DFT results

The point defect Nb_W in AsNaO9W2 (P2_12_12_1, #19) (site at 0.11 0.11 0.65, multiplicity 4, Wyckoff letter a) was studied in r2SCAN with HSE06 band edges, where its no. of unpaired electrons for defect charge +2 equals 1, its no. of unpaired electrons for defect charge +1 equals 0.00 and its no. of unpaired electrons for defect charge -1 equals 0.00.
The point defect Vac_Ca in CaGeLi2O4 (I-42m, #121) was studied in r2SCAN with HSE06 band edges, where its no. of unpaired electrons for defect charge -1 equals 1 and its no. of unpaired electrons for defect charge -2 equals 0.00.